PBEsol predicts that the (111) Pd surface (4.5 Å film) has a density of states within about 0.2 eV of the Fermi level of 2.379 states/eV per atom. PBEsol predicts that 4H-Ag [P6$_3$/mmc] has a density of states within about 0.2 eV of the Fermi level of 0.279 states/eV per atom and a mean Fermi velocity of 13.54 10⁵ m/s. r2SCAN+SOC gives the (110) LaAg$_2$ surface [Imma] (6.0 Å film) a density of states within about 0.2 eV of the Fermi level of 0.902 states/eV per atom. LDA gives the (100) FeB-type TiSi surface (9.8 Å film) a density of states within about 0.2 eV of the Fermi level of 0.599 states/eV per atom. PBEsol gives a (111) slab of Au (about 12 Å thick) a density of states within about 0.2 eV of the Fermi level of 0.302 states/eV per atom. r2SCAN predicts that MoGeSi [Fdd2] has a density of states within about 0.2 eV of the Fermi level of 0.237 states/eV per atom. PBEsol gives the (111) surface of K2MoCl6 [Fm-3m] (5.6 Å film) a density of states within about 0.2 eV of the Fermi level of 0.653 states/eV per atom, a spin polarisation near the Fermi level of 100 % and a largest spin moment on one atom of 1.277 μB. PBEsol predicts that the (110) Rh$_2$CdSn surface [Fm$\bar{3}$m] (9.0 Å film) (remark: doubtful) has a density of states within about 0.2 eV of the Fermi level of 0.474 states/eV per atom. LDA predicts that NiB [Cmcm] has a density of states within about 0.2 eV of the Fermi level of 0.299 states/eV per atom and a mean Fermi velocity of 4.571 10⁵ m/s. PBEsol predicts that rock-salt VC [Fm$\bar{3}$m] has a density of states within about 0.2 eV of the Fermi level of 0.546 states/eV per atom and a mean Fermi velocity of 4.798 10⁵ m/s. WC gives the (111) Fe$_3$Ge surface [Pm$\bar{3}$m] (10.5 Å film) a density of states within about 0.2 eV of the Fermi level of 0.622 states/eV per atom, a spin polarisation near the Fermi level of -47.92 % and a largest spin moment on one atom of 2.332 μB. r2SCAN+rVV10 gives the (10-10) surface of MoN [P63/mmc] (9.9 Å film) a density of states within about 0.2 eV of the Fermi level of 0.476 states/eV per atom.